Simulation summary

binary-encounter-Bethe (BEB) theory on G0W0 levels//ωB97X-D3(BJ) predicts that gaseous Si2H5Cl (name: chlorodisilane) (remark: not checked against measurements) has an electron energy at the ionization cross section maximum of 62 eV. binary-encounter-Bethe (BEB) theory on G0W0 levels//ωB97X-D3(BJ) predicts that gaseous AlCl(OSiH3) (name: chloro(siloxo)aluminium) (remark: not checked against measurements) has an electron energy at the ionization cross section maximum of 67 eV. binary-encounter-Bethe (BEB) theory on G0W0 levels//ωB97X-D3(BJ) gives gaseous SbCl3(thf) (name: trichloro(tetrahydrofuran)antimony) (remark: not checked against measurements) an electron energy at the ionization cross section maximum of 70 eV. binary-encounter-Bethe (BEB) theory on G0W0 levels//ωB97X-D3(BJ) predicts that gaseous ZnEt (name: ethylzinc) (remark: not checked against measurements) has an electron energy at the ionization cross section maximum of 73 eV. binary-encounter-Bethe (BEB) theory on G0W0 levels//ωB97X-D3(BJ) predicts that gaseous ZnEt(OMe) (name: ethyl(methoxo)zinc) (remark: not checked against measurements) has an electron energy at the ionization cross section maximum of 83 eV. binary-encounter-Bethe (BEB) theory on G0W0 levels//ωB97X-D3(BJ) predicts that gaseous GaCl2(iPr-amd) (name: dichloro(N,N'-diisopropylacetamidinato)gallium) (remark: not checked against measurements) has an electron energy at the ionization cross section maximum of 74 eV. binary-encounter-Bethe (BEB) theory on G0W0 levels//ωB97X-D3(BJ) predicts that gaseous Htfac (name: trifluoroacetylacetone (enol)) (remark: not checked against measurements) has an electron energy at the ionization cross section maximum of 96 eV. binary-encounter-Bethe (BEB) theory on G0W0 levels//ωB97X-D3(BJ) gives gaseous C2F6 (name: hexafluoroethane) (remark: not checked against measurements) an electron energy at the ionization cross section maximum of 122 eV. binary-encounter-Bethe (BEB) theory on G0W0 levels//ωB97X-D3(BJ) predicts that gaseous AlCpCl (name: chloro(cyclopentadienyl)aluminium) (remark: not checked against measurements) has an electron energy at the ionization cross section maximum of 66 eV. binary-encounter-Bethe (BEB) theory on G0W0 levels//ωB97X-D3(BJ) gives gaseous Zn(EtCp) (name: (ethylcyclopentadienyl)zinc) (remark: not checked against measurements) an electron energy at the ionization cross section maximum of 74 eV. binary-encounter-Bethe (BEB) theory on G0W0 levels//ωB97X-D3(BJ) predicts that gaseous SeO3 (name: selenium trioxide) (remark: not checked against measurements) has an electron energy at the ionization cross section maximum of 94 eV. binary-encounter-Bethe (BEB) theory on Hartree-Fock orbitals with an ωB97M-V threshold gives gaseous TePh2 (name: diphenyltellurium) (remark: not checked against measurements) an electron energy at the ionization cross section maximum of 69 eV. binary-encounter-Bethe (BEB) theory on G0W0 levels//ωB97X-D3(BJ) gives gaseous BiF5 (name: bismuth pentafluoride) (remark: not checked against measurements) an electron energy at the ionization cross section maximum of 112 eV. binary-encounter-Bethe (BEB) theory on G0W0 levels//ωB97X-D3(BJ) gives gaseous SnI4 (name: tin tetraiodide) (remark: not checked against measurements) an electron energy at the ionization cross section maximum of 52 eV. binary-encounter-Bethe (BEB) theory on G0W0 levels//ωB97X-D3(BJ) predicts that gaseous InMe2(vinyl) (name: dimethyl(vinyl)indium) (remark: not checked against measurements) has an electron energy at the ionization cross section maximum of 72 eV. binary-encounter-Bethe (BEB) theory on G0W0 levels//ωB97X-D3(BJ) gives gaseous SeS2 (name: selenium disulfide) (remark: not checked against measurements; spin-contaminated) an electron energy at the ionization cross section maximum of 58 eV. binary-encounter-Bethe (BEB) theory on G0W0 levels//ωB97X-D3(BJ) predicts that gaseous GaCp (name: (cyclopentadienyl)gallium) (remark: not checked against measurements) has an electron energy at the ionization cross section maximum of 70 eV. binary-encounter-Bethe (BEB) theory on Hartree-Fock orbitals with an ωB97M-V threshold gives gaseous Ga(OH)(Me-amd)2 (name: bis(N,N'-dimethylacetamidinato)(hydroxo)gallium) (remark: not checked against measurements) an electron energy at the ionization cross section maximum of 80 eV. binary-encounter-Bethe (BEB) theory on G0W0 levels//ωB97X-D3(BJ) gives gaseous SiCl2Br2 (name: dibromodichlorosilane) (remark: not checked against measurements) an electron energy at the ionization cross section maximum of 65 eV. binary-encounter-Bethe (BEB) theory on G0W0 levels//ωB97X-D3(BJ) gives gaseous PF2 (name: phosphorus difluoride) (remark: not checked against measurements) an electron energy at the ionization cross section maximum of 96 eV. binary-encounter-Bethe (BEB) theory on G0W0 levels//ωB97X-D3(BJ) gives gaseous NMe3 (name: trimethylamine) (remark: not checked against measurements) an electron energy at the ionization cross section maximum of 74 eV. binary-encounter-Bethe (BEB) theory on G0W0 levels//ωB97X-D3(BJ) predicts that gaseous IF2 (name: iodine difluoride) (remark: not checked against measurements) has an electron energy at the ionization cross section maximum of 90 eV. binary-encounter-Bethe (BEB) theory on G0W0 levels//ωB97X-D3(BJ) gives gaseous InF2Cl (name: chlorodifluoroindium) (remark: not checked against measurements) an electron energy at the ionization cross section maximum of 98 eV. binary-encounter-Bethe (BEB) theory on G0W0 levels//ωB97X-D3(BJ) gives gaseous Mg(NH2) (name: amidomagnesium) (remark: not checked against measurements) an electron energy at the ionization cross section maximum of 54 eV.